Calculated properties

Within PBE0-D3(BJ)//ωB97X-D3(BJ), the gas-phase dissociative electron attachment e⁻ + TeH(NHtBu) → TeH⁻ + NHtBu (remark: not checked against measurements) is found to have a thermochemical threshold energy at 0 K of -0.09 eV.
the gas-phase dissociative electron attachment e⁻ + GeH3(OSiMe3) → GeH2(OSiMe3)⁻ + H was studied in CCSD(T)//ωB97X-D3(BJ) (remark: not checked against measurements), where its thermochemical threshold energy at 0 K equals 1.57 eV.
Within r2SCAN-D4//ωB97X-D3(BJ), the gas-phase dissociative electron attachment e⁻ + Mg(EtCp)F → Mg(EtCp)⁻ + F (remark: not checked against measurements) is found to have a thermochemical threshold energy at 0 K of 5.12 eV.
the gas-phase ion-pair formation e⁻ + Sn(NMe2)2 → Sn(NMe2)⁻ + NMe2⁺ (rearranged) + e⁻ was studied in B2GP-PLYP-D3(BJ)//ωB97X-D3(BJ) (remark: not checked against measurements), where its thermochemical threshold energy at 0 K equals 7.72 eV.